DFT results

We ran GGA-PBEsol on the (110) facet of Ta$_{5}$Mn$_{4}$Fe (space group P4/mmm, No. 123) (8.6 Å thick layer) and found that its density of states within about 0.2 eV of the Fermi level is 0.890 states/eV per atom, its spin polarisation near the Fermi level is -16.84 % and its largest spin moment on one atom is 1.057 μB.
We ran r2SCAN+SOC on Ca3Ga4Al2 (space group C2/m) and found that its density of states within about 0.2 eV of the Fermi level is 0.342 states/eV per atom.
We ran r²SCAN on the (100) facet of Zr$_{4}$NiCu (space group I422, No. 97) (13.1 Å thick layer) (remark: doubtful: the average over energy may be far from the value at the Fermi level itself, and can even change the other way) and found that its density of states within about 0.2 eV of the Fermi level is 1.055 states/eV per atom.
We ran GAM on a (11-20) film of BaLaPd2Ga2 (about 9 Å thick, with Pb for the outermost Ga) and found that its density of states within about 0.2 eV of the Fermi level is 0.854 states/eV per atom.
We ran r²SCAN on Ta3W3Mo (space group R3m) and found that its density of states within about 0.2 eV of the Fermi level is 0.612 states/eV per atom.
When a (100)-oriented slab of YMnPdSi$_{2}$ (approximately 8 Å thick, with Fe on the outermost Mn sites) is calculated with GGA-PBEsol (remark: doubtful), the density of states within about 0.2 eV of the Fermi level is 0.644 states/eV per atom, the spin polarisation near the Fermi level is 12.15 % and the largest spin moment on one atom is 2.399 μB.
We ran GGA-PBEsol on Ru$_{3}$CuAl$_{2}$ (space group P$\bar{3}$m1, No. 164) and found that its density of states within about 0.2 eV of the Fermi level is 1.073 states/eV per atom, its shear modulus (Hill average) is 107.2 GPa, its Young's modulus (Hill average) is 278.0 GPa, its elastic constant C11 is 407.9 GPa, its elastic constant C12 is 156.1 GPa and its elastic constant C13 is 117.3 GPa.
When the (10$\bar{1}$0) facet of BaMgAu (space group P$\bar{6}$2m, No. 189) (7.0 Å thick layer) is calculated with HSE, the density of states within about 0.2 eV of the Fermi level is 0.585 states/eV per atom.
We ran GGA-PBEsol on Zr2NiP2 (space group P63/mmc) and found that its density of states within about 0.2 eV of the Fermi level is 0.182 states/eV per atom.
We ran MGGAC on the (100) surface of CaPtGeSi2 (space group I4mm) (10.7 Å film) and found that its density of states within about 0.2 eV of the Fermi level is 0.303 states/eV per atom.
When the (100) facet of ZrCoGe (space group P4/nmm, No. 129) (7.6 Å thick layer) is calculated with GGA-PBEsol, the density of states within about 0.2 eV of the Fermi level is 0.743 states/eV per atom.
We ran LDA on an isolated sheet of Fe$_{2}$NiTe$_{2}$ (space group Ibam, No. 72) (thickness of 2 layers) and found that its density of states within about 0.2 eV of the Fermi level is 1.004 states/eV per atom, its spin polarisation near the Fermi level is -25.19 % and its largest spin moment on one atom is 2.543 μB.
When the (101) facet of BaLa$_{2}$O$_{2}$ (space group I4/mmm, No. 139) (8.1 Å thick layer) is calculated with r²SCAN, the density of states within about 0.2 eV of the Fermi level is 0.884 states/eV per atom.
When the (110) facet of Pd$_{4}$AuCu (space group P4/mmm, No. 123) (11.7 Å thick layer) is calculated with HSEsol, the density of states within about 0.2 eV of the Fermi level is 0.579 states/eV per atom.
We ran GGA-PBEsol on the (100) facet of CaFeSn$_{3}$ (space group I4mm, No. 107) (4.7 Å thick layer) and found that its density of states within about 0.2 eV of the Fermi level is 0.923 states/eV per atom, its spin polarisation near the Fermi level is -32.28 % and its largest spin moment on one atom is 2.120 μB.
We ran GGA-PBEsol on a (100) film of MgHfBi (about 11 Å thick ({110} on the underlying tetragonal axes)) and found that its density of states within about 0.2 eV of the Fermi level is 0.497 states/eV per atom.
We ran MS-PBEl on NbPtGe (space group P$\bar{6}$m2, No. 187) and found that its density of states within about 0.2 eV of the Fermi level is 0.691 states/eV per atom and its mean Fermi velocity is 3.712 10⁵ m/s.
When the (100) facet of Sr$_{2}$In$_{3}$Bi$_{2}$ (space group C2/m, No. 12) (5.6 Å thick layer) is calculated with HSE, the density of states within about 0.2 eV of the Fermi level is 0.276 states/eV per atom.
When the (100) facet of Co$_{2}$Pt$_{2}$Ni$_{3}$ (space group C2/m, No. 12) (4.0 Å thick layer) is calculated with GGA-PBEsol, the density of states within about 0.2 eV of the Fermi level is 1.358 states/eV per atom, the spin polarisation near the Fermi level is -70.96 % and the largest spin moment on one atom is 2.002 μB.
We ran HSE on the (100) facet of La$_{3}$CoBi (space group I4/mcm, No. 140) (11.2 Å thick layer) and found that its density of states within about 0.2 eV of the Fermi level is 0.594 states/eV per atom.
When the (100) facet of VMo$_{4}$ (space group C2/m, No. 12) (18.9 Å thick layer) is calculated with MS-PBEl, the density of states within about 0.2 eV of the Fermi level is 0.655 states/eV per atom.
When a (100)-oriented slab of Pt$_{4}$Ni$_{5}$ (~8 Å thick ({110} of the parent cubic lattice), outermost Ni replaced by Fe) is calculated with GGA-PBEsol, the density of states within about 0.2 eV of the Fermi level is 1.139 states/eV per atom, the spin polarisation near the Fermi level is -45.04 % and the largest spin moment on one atom is 3.083 μB.
We ran mBEEF on Ta$_{5}$RhPt$_{4}$ (space group P4/mmm, No. 123) and found that its density of states within about 0.2 eV of the Fermi level is 0.613 states/eV per atom.
When the (11$\bar{2}$0) facet of PdNiF$_{2}$ (space group R$\bar{3}$m, No. 166) (5.7 Å thick layer) is calculated with GGA-PBEsol, the density of states within about 0.2 eV of the Fermi level is 1.011 states/eV per atom, the spin polarisation near the Fermi level is -35.04 % and the largest spin moment on one atom is 1.528 μB.
We ran GGA-PBEsol on the (100) surface of FeCo2Pt (space group I-4m2) (7.2 Å film) and found that its density of states within about 0.2 eV of the Fermi level is 1.089 states/eV per atom, its spin polarisation near the Fermi level is -60.78 % and its largest spin moment on one atom is 2.993 μB.
We ran MS-B86bl on a (001)-oriented slab of Ca$_{3}$InGa (thickness ≈ 8 Å, indexed as {110} in the underlying tetragonal cell, Ba substituted for the outermost Ca) and found that its density of states within about 0.2 eV of the Fermi level is 0.754 states/eV per atom.
When the (001) facet of Mg$_{5}$Ga$_{2}$ (space group C2/c, No. 15) (11.3 Å thick layer) is calculated with HSE, the density of states within about 0.2 eV of the Fermi level is 0.331 states/eV per atom.
When the (11$\bar{2}$0) facet of Pt$_{2}$PdGe$_{4}$ (space group R$\bar{3}$m, No. 166) (4.0 Å thick layer) is calculated with r2SCAN+SOC, the density of states within about 0.2 eV of the Fermi level is 0.573 states/eV per atom.
When the (100) surface of LaYBC2 (space group I4mm) (9.4 Å film) is calculated with r²SCAN, the density of states within about 0.2 eV of the Fermi level is 0.469 states/eV per atom.
We ran r2SCAN+SOC on the (110) facet of TiIrZn$_{2}$ (space group F$\bar{4}$3m, No. 216) (10.8 Å thick layer) (remark: doubtful: the cell's symmetry or starting geometry may have kept it from a lower structure) and found that its density of states within about 0.2 eV of the Fermi level is 0.667 states/eV per atom.
When BaLaAu$_{4}$ (space group P6/mmm, No. 191) is calculated with GGA-PBEsol, the density of states within about 0.2 eV of the Fermi level is 0.566 states/eV per atom, the shear modulus (Hill average) is 15.48 GPa, the Young's modulus (Hill average) is 42.96 GPa, the elastic constant C11 is 116.2 GPa, the elastic constant C12 is 93.85 GPa and the elastic constant C13 is 37.98 GPa.
We ran GGA-PBEsol on CaMgIn (space group P-62m) (remark: doubtful) and found that its density of states within about 0.2 eV of the Fermi level is 0.559 states/eV per atom.